DFT results

## Ir self-adatom on Ir(111) with 25 at.% Pd in the outermost layer
r2SCAN+rVV10 results
remark: the added element's arrangement is assumed
minimum adatom–Ir distance in the ground-state adsorption geometry: 2.42 Å
Δz from the clean surface's topmost atom, at the most stable binding site: 1.62 Å
Bader charge at the most stable site: -0.10 e
adatom local spin magnetic moment, magnitude, by Hirshfeld analysis at the energetically most favourable site: 0.71 Bohr magnetons